DFT results

r²SCAN run on Mg2O6TiZr [C2/m] finished: ⟨dNN⟩ (Mg site, 5-fold coordination) = 2.124 Å
r²SCAN run on LaMg2O6Ta [C2/m] finished: ⟨dNN⟩ (Mg site, 5-fold coordination) = 2.027 Å